Computed values

1. monoclinic Hf0.5Zr0.5O2, space group P21/c, doped with lutetium (6.25% of cation sites) and containing 1.56% compensating oxygen vacancies, -2% biaxial strain relative to the polar phase's (001) plane, lowest-energy orientation for this phase, one Hf15Zr15Lu2O63 SQS cell: HSE06 on r2SCAN+rVV10 geometries (remark: not checked against measurements) highest occupied energy level vs. that of the ferroelectric Pca2_1 film, aligned on the anions -0.14 eV, ΔE_CBM vs polar Pca21 film (anion alignment) 0.02 eV
2. polar Pca2₁ phase of Hf0.5Zr0.5O2 with 6.25 cat.% Ba and compensating vacancies on 3.12% of O sites, -2% biaxial strain relative to the polar phase's (111) plane, lowest-energy orientation for this phase, one Hf15Zr15Ba2O62 SQS cell: HSE06 on r2SCAN+rVV10 geometries (remark: not checked against measurements) highest occupied energy level vs. that of the ferroelectric Pca2_1 film, aligned on the anions 0.00 eV, ΔE_CBM vs polar Pca21 film (anion alignment) 0.00 eV
3. antipolar orthorhombic (Pbca) Hf0.5Zr0.5O2, clamped to the polar phase's (011) plane at -2% biaxial strain, in its own lowest orientation, one quasi-random Hf16Zr16O64 cell: HSE06 on r2SCAN+rVV10 geometries (remark: not checked against measurements) highest occupied energy level vs. that of the ferroelectric Pca2_1 film, aligned on the anions -0.13 eV, ΔE_CBM vs polar Pca21 film (anion alignment) -0.13 eV
4. noncentrosymmetric orthorhombic Pca2₁ polymorph of ZrO2, εxx = εyy = +1% referred to the polar phase's (101) plane, this phase's own lowest-energy orientation: HSE06 on r2SCAN+rVV10 geometries (remark: not checked against measurements) highest occupied energy level vs. that of the ferroelectric Pca2_1 film, aligned on the anions -0.01 eV, ΔE_CBM vs polar Pca21 film (anion alignment) -0.04 eV